Computed values

Task: estimate the HSE06+D3(BJ) result for ordered AgBr0.5I0.5 in P4_2cm, no. 101 (remark: doubtful: it relaxed to a cell whose proportions differ from the given one's by over 8%).
Answer: volume 30.5 Å³/atom

Q: What does DFT (LDA) give for ordered InP0.5Sb0.5 in R3m, no. 160?
A: The theoretical band gap is 0.00 eV.

Q: What does optB88-vdW give for Ta2NbSb in Ama2, no. 40?
A: The density of states within about 0.2 eV of the Fermi level is 0.463 states/eV per atom.

Task: estimate the DFT-r2SCAN result for GaGeP in P3m1, no. 156 (+4.5% shear strain between [0001] and [11-20]).
Answer: energy relative to the unstrained cell 6.766 meV/atom and shear stress 2.278 GPa

Task: estimate the optB88-vdW result for Ca3ZnO4 in Cmmm, no. 65 (-2.4% uniaxial strain along [001], other dimensions held).
Answer: energy relative to the unstrained cell 5.399 meV/atom and uniaxial stress, positive in tension -5.767 GPa

Q: What does DFT-PBEsol give for Ti2CuPtGa2 in P-6m2, no. 187?
A: The bulk modulus is 159 GPa.

Q: What does DFT-PBEsol give for Rh2PdSn in I4/mmm, no. 139 (remark: without LO-TO splitting)?
A: The highest zone-center phonon is 225 cm-1.

Task: estimate the DFT-PBEsol result for MgYSiGe2 in P3m1, no. 156 (on the lattice of MgYGaGe2).
Answer: density of states within about 0.2 eV of the Fermi level 0.464 states/eV per atom, Drude plasma energy (mean over directions) 4.605 eV, Drude plasma energy (in the basal plane) 5.153 eV, Drude plasma energy (along c) 3.243 eV, resistivity times mean free path, ρλ (mean over directions) 14.82 10⁻¹⁶ Ω m² and resistivity times mean free path, ρλ (in the basal plane) 12.40 10⁻¹⁶ Ω m²

Q: What does DFT-r2SCAN give for CoCu2In in P4/mmm, no. 123 (on the lattice of PdCu2In)?
A: The density of states within about 0.2 eV of the Fermi level is 0.337 states/eV per atom, the mean Fermi velocity is 6.906 10⁵ m/s, the spin polarisation near the Fermi level is -12.60 %, the largest spin moment on one atom is 1.906 μB, the Drude plasma energy (mean over directions) is 6.491 eV and the Drude plasma energy (in the basal plane) is 6.590 eV.

Task: estimate the DFT-PBEsol result for Nb2TiSiC4 in P3m1 (remark: without LO-TO splitting).
Answer: highest zone-center phonon 703 cm-1

Q: What does DFT-HSE06 give for AgHg2AlS4 in I-42m?
A: The theoretical smallest direct gap is 1.601 eV.

Q: What does DFT-HSE06 give for SnPbGe4 in Imm2 (+2.25% shear strain between [010] and [100])?
A: The density of states within about 0.2 eV of the Fermi level is 0.096 states/eV per atom, the energy relative to the unstrained cell is 1.046 meV/atom and the shear stress is 0.540 GPa.

Task: estimate the DFT-r2SCAN result for RuCu5 in R32, no. 155.
Answer: density of states within about 0.2 eV of the Fermi level 0.765 states/eV per atom, Drude plasma energy (mean over directions) 3.072 eV, Drude plasma energy (in the basal plane) 3.304 eV, Drude plasma energy (along c) 2.547 eV, resistivity times mean free path, ρλ (mean over directions) 13.78 10⁻¹⁶ Ω m² and resistivity times mean free path, ρλ (in the basal plane) 12.27 10⁻¹⁶ Ω m²

Q: What does DFT-r2SCAN give for HfMo3N4 in Pm-3m, no. 221 (on the lattice of HfTi3N4)?
A: The mean distance to the nearest neighbour is 2.163 Å and the mean distance from the Mo site to its 6 nearest neighbours is 2.163 Å.

Q: What does PET-OMAD-S (machine-learned potential) give for Zr4Al7B in P-6m2, no. 187?
A: The shear modulus (Hill average) is 57.50 GPa, the Young's modulus (Hill average) is 146.2 GPa, the highest zone-centre vibration of the computed cell is 470.3 cm⁻¹, the Poisson's ratio (Hill average) is 0.271, the longitudinal speed of sound in a polycrystal is 6.286 km/s and the transverse speed of sound in a polycrystal is 3.524 km/s.

Task: estimate the rVV10 result for ZrMoS4 in R3m, no. 160.
Answer: lowest optical phonon at the zone centre (negative if imaginary) 27.60 cm⁻¹